Simulation summary

Task: estimate the rev-vdW-DF2 result for WCl3(ads) → WCl2(ads) + Cl(ads) on Si-terminated tetragonal WSi2(112).
Answer: W-Cl distance in the transition state (breaking bond) 3.03 Å, magnitude of the transition state's imaginary frequency (rigid slab) 33 cm-1, net Bader charge on the adsorbate in the transition state -1.40 e and zero-point correction to the forward barrier 0.00 eV